DFT results

Compound & Space group & Case & Theory & Remark & Result \\
\hline
Fe3NiP & Pm-3m & - & DFT-LDA & - & DOS(EF) 1.554 states/eV per atom; spin polarisation near the Fermi level -78.94 %; maximum spin magnetic moment on a single atom 1.492 Bohr magnetons \\
NiAs-type PtSn & P63/mmc & -1% uniaxial strain along [11-20] & r2SCAN meta-GGA & - & DOS(EF) 0.363 states/eV per atom; mean Fermi speed 10.19 10⁵ m/s \\
Zr3N & R-3c & - & DFT-LDA & - & DOS(EF) 0.839 states/eV per atom \\
CuCoPtNi & Pmmm & +1.5% biaxial strain in the (100) plane, other dimensions held & DFT-LDA & - & DOS(EF) 1.487 states/eV per atom; mean Fermi speed 2.381 10⁵ m/s; spin polarisation near the Fermi level -64.44 %; maximum spin magnetic moment on a single atom 1.713 Bohr magnetons; strain energy 7.957 meV per atom; direction-averaged in-plane stress σip (positive for tension) 6.980 GPa \\
RuSi2 & Fm-3m & lattice fixed to that of NiSi2 & DFT (PBEsol) & - & DOS(EF) 0.707 states/eV per atom; mean Fermi speed 5.713 10⁵ m/s \\
anti-CdI2-type Ag2O & - & +2% strain along the [11-20] axis, no transverse cell relaxation & PBE+D4 & - & DOS(EF) 0.683 states/eV per atom; mean Fermi speed 3.569 10⁵ m/s; strain energy 2.288 meV per atom; uniaxial stress (+ tensile, − compressive) 2.507 GPa \\
SnGeTe2 & Pmn2_1 & external pressure of 4 GPa & DFT-LDA & - & DOS(EF) 0.077 states/eV per atom \\
Hf2NbC3 & P-3m1 & - & DFT (PBE) & - & DOS(EF) 0.267 states/eV per atom \\
TaMoC2 & R-3m & - & DFT-LDA & - & DOS(EF) 0.435 states/eV per atom; mean Fermi speed 6.163 10⁵ m/s \\
LaYPt4Sn4 & P4mm & - & DFT (PBEsol) & - & DOS(EF) 0.581 states/eV per atom \\
Ru3Rh2Al5 & P4/mmm & -2% biaxial strain in the (100) plane & DFT (PBEsol) & doubtful: the k-mesh, or the interpolation on it, may be too coarse & DOS(EF) 0.559 states/eV per atom \\
Ti3Ag & Pm-3m & - & WC & - & DOS(EF) 2.196 states/eV per atom; mean Fermi speed 1.538 10⁵ m/s \\
HfZrCSe & R3m & (0001) in-plane biaxial strain of +1.2% & WC & doubtful: the smearing may have much effect on the result & DOS(EF) 0.237 states/eV per atom \\
Pt2CoNiSi4 & Pm & lattice fixed to that of Pt2PdNiSi4 & DFT (PBEsol) & - & DOS(EF) 0.319 states/eV per atom \\
Pb2HfNbO6 & P4/mmm & - & revTPSS & - & DOS(EF) 0.402 states/eV per atom \\
NbMoS4 & P-6m2 & (0001) in-plane biaxial strain of +3% & PBE+D3(BJ) & - & DOS(EF) 0.484 states/eV per atom; strain energy 24.94 meV per atom; direction-averaged in-plane stress σip (positive for tension) 7.013 GPa \\
Mn2AsBr & P3m1 & at 3 GPa & r²SCAN+rVV10 & - & DOS(EF) 0.348 states/eV per atom; mean Fermi speed 2.289 10⁵ m/s; maximum spin magnetic moment on a single atom 3.874 Bohr magnetons \\
Ni2InAs & Pmn2_1 & - & DFT (PBEsol) & - & DOS(EF) 0.374 states/eV per atom \\
Fe2CoPd & P4/mmm & - & DFT-LDA & - & DOS(EF) 1.032 states/eV per atom; spin polarisation near the Fermi level -48.87 %; maximum spin magnetic moment on a single atom 2.589 Bohr magnetons \\
Ta2MoHg & Fm-3m & - & DFT (PBE) & doubtful & DOS(EF) 0.237 states/eV per atom; mean Fermi speed 2.349 10⁵ m/s \\
delta′-NbN & P6_3/mmc & (11-20) in-plane biaxial strain of -3% & DFT (PBE) & - & DOS(EF) 0.206 states/eV per atom; mean Fermi speed 5.088 10⁵ m/s; strain energy 41.56 meV per atom; direction-averaged in-plane stress σip (positive for tension) -21.17 GPa \\
diamond cubic Sn & - & - & DFT (PBEsol) & - & DOS(EF) 0.064 states/eV per atom \\
Ag & Fm-3m & - & r2SCAN meta-GGA & - & DOS(EF) 0.252 states/eV per atom; mean Fermi speed 15.00 10⁵ m/s \\
ReTe2 & P6_3/mmc & - & SCAN & - & DOS(EF) 0.720 states/eV per atom \\